{"compound": "SiTe", "space_group": "No. 36", "method": "r²SCAN+rVV10 and r²SCAN", "remark": "signs depend on the cell's orientation", "e15 component of the piezoelectric stress tensor [C/m2]": -0.20, "e24 component of the piezoelectric stress tensor [C/m2]": 0.13, "e31 component of the piezoelectric stress tensor [C/m2]": 0.05, "e32 component of the piezoelectric stress tensor [C/m2]": -0.19, "e33 component of the piezoelectric stress tensor [C/m2]": -0.40}
{"compound": "Ca2InGaS5", "space_group": "No. 36", "method": "DFT-r2SCAN", "remark": "signs depend on the cell's orientation", "e15 component of the piezoelectric stress tensor [C/m2]": 0.29, "e24 component of the piezoelectric stress tensor [C/m2]": 0.26, "e31 component of the piezoelectric stress tensor [C/m2]": 0.27, "e32 component of the piezoelectric stress tensor [C/m2]": 0.83, "e33 component of the piezoelectric stress tensor [C/m2]": 0.35}
{"compound": "low kalsilite (KAlSiO4)", "method": "DFT-r2SCAN", "remark": "signs depend on the cell's orientation", "e14 component of the piezoelectric stress tensor [C/m2]": 0.16, "e15 component of the piezoelectric stress tensor [C/m2]": -0.06, "e31 component of the piezoelectric stress tensor [C/m2]": 0.00, "e33 component of the piezoelectric stress tensor [C/m2]": -0.40}
{"compound": "CuInSe2", "space_group": "No. 121", "method": "r²SCAN+rVV10 and r²SCAN", "remark": "signs depend on the cell's orientation", "e14 component of the piezoelectric stress tensor [C/m2]": 0.04, "e36 component of the piezoelectric stress tensor [C/m2]": -0.05}
{"compound": "CdGeAsP", "space_group": "No. 9", "method": "DFT-r2SCAN", "remark": "signs depend on the cell's orientation", "e31 component of the piezoelectric stress tensor [C/m2]": 0.14, "e32 component of the piezoelectric stress tensor [C/m2]": -0.13, "e33 component of the piezoelectric stress tensor [C/m2]": 0.00, "e35 component of the piezoelectric stress tensor [C/m2]": 0.00}
{"compound": "Cr2VS4", "space_group": "Cm", "method": "r²SCAN and HSE06", "remark": "signs depend on the cell's orientation", "e11 component of the piezoelectric stress tensor [C/m2]": 0.19, "e12 component of the piezoelectric stress tensor [C/m2]": 0.00, "e13 component of the piezoelectric stress tensor [C/m2]": -0.32, "e15 component of the piezoelectric stress tensor [C/m2]": -0.38, "e24 component of the piezoelectric stress tensor [C/m2]": -0.14, "e26 component of the piezoelectric stress tensor [C/m2]": 0.04}
{"compound": "Ni2ScAsO6", "space_group": "No. 146", "method": "r²SCAN+U and HSE06", "remark": "signs depend on the cell's orientation", "e11 component of the piezoelectric stress tensor [C/m2]": -0.29, "e14 component of the piezoelectric stress tensor [C/m2]": 0.02, "e15 component of the piezoelectric stress tensor [C/m2]": 0.65, "e22 component of the piezoelectric stress tensor [C/m2]": 0.29, "e31 component of the piezoelectric stress tensor [C/m2]": 0.30, "e33 component of the piezoelectric stress tensor [C/m2]": 0.43}
{"compound": "Ag2SiTe3", "space_group": "Cc", "method": "r²SCAN+rVV10 and r²SCAN", "remark": "signs depend on the cell's orientation", "e11 component of the piezoelectric stress tensor [C/m2]": 0.24, "e12 component of the piezoelectric stress tensor [C/m2]": 0.03, "e13 component of the piezoelectric stress tensor [C/m2]": -0.14, "e15 component of the piezoelectric stress tensor [C/m2]": -0.06, "e24 component of the piezoelectric stress tensor [C/m2]": 0.10, "e26 component of the piezoelectric stress tensor [C/m2]": -0.11}
{"compound": "Zn2GaPN4", "space_group": "No. 82", "method": "DFT-r2SCAN", "remark": "signs depend on the cell's orientation", "e14 component of the piezoelectric stress tensor [C/m2]": 0.53, "e15 component of the piezoelectric stress tensor [C/m2]": -0.05, "e31 component of the piezoelectric stress tensor [C/m2]": -0.08, "e36 component of the piezoelectric stress tensor [C/m2]": 0.38}
{"compound": "AlTiO3", "space_group": "No. 1", "method": "r²SCAN+U and HSE06", "remark": "signs depend on the cell's orientation", "e11 component of the piezoelectric stress tensor [C/m2]": -0.70, "e12 component of the piezoelectric stress tensor [C/m2]": -0.27, "e13 component of the piezoelectric stress tensor [C/m2]": -0.03, "e14 component of the piezoelectric stress tensor [C/m2]": -0.39, "e15 component of the piezoelectric stress tensor [C/m2]": -0.17, "e16 component of the piezoelectric stress tensor [C/m2]": 0.08}
{"compound": "Zn2Mn3O8", "space_group": "No. 186", "method": "r²SCAN+U and HSE06", "remark": "signs depend on the cell's orientation", "e15 component of the piezoelectric stress tensor [C/m2]": 0.01, "e31 component of the piezoelectric stress tensor [C/m2]": 0.26, "e33 component of the piezoelectric stress tensor [C/m2]": 0.14}
{"compound": "NH4NaPO3F·H2O", "space_group": "No. 7", "method": "r²SCAN+rVV10 and r²SCAN", "remark": "signs depend on the cell's orientation", "e11 component of the piezoelectric stress tensor [C/m2]": -0.04, "e12 component of the piezoelectric stress tensor [C/m2]": -0.03, "e13 component of the piezoelectric stress tensor [C/m2]": -0.26, "e15 component of the piezoelectric stress tensor [C/m2]": -0.03, "e24 component of the piezoelectric stress tensor [C/m2]": 0.03, "e26 component of the piezoelectric stress tensor [C/m2]": 0.00}
{"compound": "BaSn2O3", "space_group": "No. 5", "method": "DFT-r2SCAN", "remark": "signs depend on the cell's orientation", "e14 component of the piezoelectric stress tensor [C/m2]": -0.11, "e16 component of the piezoelectric stress tensor [C/m2]": 0.35, "e21 component of the piezoelectric stress tensor [C/m2]": 0.27, "e22 component of the piezoelectric stress tensor [C/m2]": 0.23, "e23 component of the piezoelectric stress tensor [C/m2]": 0.05, "e25 component of the piezoelectric stress tensor [C/m2]": -0.27}
{"compound": "Co3B7O13Cl", "space_group": "R3c", "method": "r²SCAN+U and HSE06", "remark": "signs depend on the cell's orientation", "e15 component of the piezoelectric stress tensor [C/m2]": -0.16, "e22 component of the piezoelectric stress tensor [C/m2]": 0.26, "e31 component of the piezoelectric stress tensor [C/m2]": 0.01, "e33 component of the piezoelectric stress tensor [C/m2]": 0.32}
{"compound": "γ-eucryptite (LiAlSiO4)", "space_group": "Pc", "method": "DFT-r2SCAN", "remark": "signs depend on the cell's orientation", "e31 component of the piezoelectric stress tensor [C/m2]": -0.18, "e32 component of the piezoelectric stress tensor [C/m2]": -0.11, "e33 component of the piezoelectric stress tensor [C/m2]": 0.09, "e35 component of the piezoelectric stress tensor [C/m2]": 0.00}
{"compound": "Hf2ZrGeO8", "space_group": "No. 121", "method": "DFT-r2SCAN", "remark": "signs depend on the cell's orientation", "e14 component of the piezoelectric stress tensor [C/m2]": 2.85, "e36 component of the piezoelectric stress tensor [C/m2]": 0.79}
{"compound": "SnP2Se3S3", "space_group": "No. 146", "method": "r²SCAN+rVV10 and r²SCAN", "remark": "signs depend on the cell's orientation", "e11 component of the piezoelectric stress tensor [C/m2]": 0.02, "e14 component of the piezoelectric stress tensor [C/m2]": -0.07, "e15 component of the piezoelectric stress tensor [C/m2]": 0.01, "e22 component of the piezoelectric stress tensor [C/m2]": -0.11, "e31 component of the piezoelectric stress tensor [C/m2]": 0.05, "e33 component of the piezoelectric stress tensor [C/m2]": -0.07}
{"compound": "La2Ag2O2TeS", "space_group": "No. 99", "method": "DFT-r2SCAN", "remark": "signs depend on the cell's orientation", "e15 component of the piezoelectric stress tensor [C/m2]": 0.27, "e31 component of the piezoelectric stress tensor [C/m2]": 0.05, "e33 component of the piezoelectric stress tensor [C/m2]": 0.15}
{"compound": "LaFeIrO6", "space_group": "No. 149", "method": "r²SCAN+U and HSE06", "remark": "signs depend on the cell's orientation", "e14 component of the piezoelectric stress tensor [C/m2]": -0.56, "e22 component of the piezoelectric stress tensor [C/m2]": 0.07}
{"compound": "MgSc2HfO6", "space_group": "No. 146", "method": "DFT-r2SCAN", "remark": "signs depend on the cell's orientation", "e11 component of the piezoelectric stress tensor [C/m2]": 0.08, "e14 component of the piezoelectric stress tensor [C/m2]": 0.21, "e15 component of the piezoelectric stress tensor [C/m2]": -0.04, "e22 component of the piezoelectric stress tensor [C/m2]": 0.04, "e31 component of the piezoelectric stress tensor [C/m2]": -0.17, "e33 component of the piezoelectric stress tensor [C/m2]": -0.27}
{"compound": "MgAlON", "space_group": "No. 29", "method": "DFT-r2SCAN", "remark": "signs depend on the cell's orientation", "e15 component of the piezoelectric stress tensor [C/m2]": 0.41, "e24 component of the piezoelectric stress tensor [C/m2]": 0.44, "e31 component of the piezoelectric stress tensor [C/m2]": 0.67, "e32 component of the piezoelectric stress tensor [C/m2]": 0.69, "e33 component of the piezoelectric stress tensor [C/m2]": -1.59}
{"compound": "ordered Cd0.875Zn0.125Te", "space_group": "No. 216", "method": "r²SCAN+rVV10 and r²SCAN", "remark": "signs depend on the cell's orientation", "e14 component of the piezoelectric stress tensor [C/m2]": -0.07}
{"compound": "ordered ZnSiSb0.5As1.5", "space_group": "No. 5", "method": "DFT-r2SCAN", "remark": "signs depend on the cell's orientation", "e14 component of the piezoelectric stress tensor [C/m2]": 0.13, "e16 component of the piezoelectric stress tensor [C/m2]": -0.10, "e21 component of the piezoelectric stress tensor [C/m2]": -0.04, "e22 component of the piezoelectric stress tensor [C/m2]": -0.01, "e23 component of the piezoelectric stress tensor [C/m2]": 0.06, "e25 component of the piezoelectric stress tensor [C/m2]": 0.05}
{"compound": "MnIn2HfO6", "space_group": "No. 146", "method": "r²SCAN+U and HSE06", "remark": "signs depend on the cell's orientation", "e11 component of the piezoelectric stress tensor [C/m2]": -0.18, "e14 component of the piezoelectric stress tensor [C/m2]": 0.28, "e15 component of the piezoelectric stress tensor [C/m2]": -0.30, "e22 component of the piezoelectric stress tensor [C/m2]": -0.07, "e31 component of the piezoelectric stress tensor [C/m2]": -0.11, "e33 component of the piezoelectric stress tensor [C/m2]": -0.54}
{"compound": "BaMg2Al2N4", "space_group": "No. 8", "method": "DFT-r2SCAN", "remark": "signs depend on the cell's orientation", "e11 component of the piezoelectric stress tensor [C/m2]": -0.11, "e12 component of the piezoelectric stress tensor [C/m2]": -0.08, "e13 component of the piezoelectric stress tensor [C/m2]": -0.03, "e15 component of the piezoelectric stress tensor [C/m2]": -0.05, "e24 component of the piezoelectric stress tensor [C/m2]": 0.02, "e26 component of the piezoelectric stress tensor [C/m2]": -0.21}
{"compound": "La2CuAlS5", "space_group": "No. 36", "method": "DFT-r2SCAN", "remark": "signs depend on the cell's orientation", "e15 component of the piezoelectric stress tensor [C/m2]": 0.01, "e24 component of the piezoelectric stress tensor [C/m2]": 0.29, "e31 component of the piezoelectric stress tensor [C/m2]": -0.53, "e32 component of the piezoelectric stress tensor [C/m2]": -0.18, "e33 component of the piezoelectric stress tensor [C/m2]": 0.63}
{"compound": "Pb2B2O5", "space_group": "P1", "method": "DFT-r2SCAN", "remark": "signs depend on the cell's orientation", "e11 component of the piezoelectric stress tensor [C/m2]": -0.18, "e12 component of the piezoelectric stress tensor [C/m2]": 0.06, "e13 component of the piezoelectric stress tensor [C/m2]": 0.08, "e14 component of the piezoelectric stress tensor [C/m2]": 0.24, "e15 component of the piezoelectric stress tensor [C/m2]": -0.12, "e16 component of the piezoelectric stress tensor [C/m2]": -0.15}
{"compound": "BaAg2SiSeS3", "space_group": "No. 1", "method": "DFT-r2SCAN", "remark": "signs depend on the cell's orientation", "e21 component of the piezoelectric stress tensor [C/m2]": -0.10, "e22 component of the piezoelectric stress tensor [C/m2]": 0.10, "e23 component of the piezoelectric stress tensor [C/m2]": 0.07, "e24 component of the piezoelectric stress tensor [C/m2]": -0.07, "e25 component of the piezoelectric stress tensor [C/m2]": -0.02, "e26 component of the piezoelectric stress tensor [C/m2]": -0.01}
{"compound": "Sc2TiO5", "space_group": "No. 36", "method": "DFT-r2SCAN", "remark": "signs depend on the cell's orientation", "e15 component of the piezoelectric stress tensor [C/m2]": -0.03, "e24 component of the piezoelectric stress tensor [C/m2]": 0.20, "e31 component of the piezoelectric stress tensor [C/m2]": -0.01, "e32 component of the piezoelectric stress tensor [C/m2]": -0.07, "e33 component of the piezoelectric stress tensor [C/m2]": -0.01}
{"compound": "MgAl2Se4", "space_group": "No. 82", "method": "r²SCAN+rVV10 and r²SCAN", "remark": "signs depend on the cell's orientation", "e14 component of the piezoelectric stress tensor [C/m2]": 0.17, "e15 component of the piezoelectric stress tensor [C/m2]": -0.03, "e31 component of the piezoelectric stress tensor [C/m2]": -0.04, "e36 component of the piezoelectric stress tensor [C/m2]": 0.22}
{"compound": "SnGeTe2", "space_group": "R3m", "method": "r²SCAN+rVV10 and r²SCAN", "remark": "signs depend on the cell's orientation", "e15 component of the piezoelectric stress tensor [C/m2]": -0.46, "e22 component of the piezoelectric stress tensor [C/m2]": 0.67, "e31 component of the piezoelectric stress tensor [C/m2]": 0.11, "e33 component of the piezoelectric stress tensor [C/m2]": -1.46}
{"compound": "ordered Mg0.75Hg0.25S", "space_group": "No. 31", "method": "DFT-r2SCAN", "remark": "signs depend on the cell's orientation", "e15 component of the piezoelectric stress tensor [C/m2]": 0.24, "e24 component of the piezoelectric stress tensor [C/m2]": 0.23, "e31 component of the piezoelectric stress tensor [C/m2]": 0.27, "e32 component of the piezoelectric stress tensor [C/m2]": 0.27, "e33 component of the piezoelectric stress tensor [C/m2]": -0.50}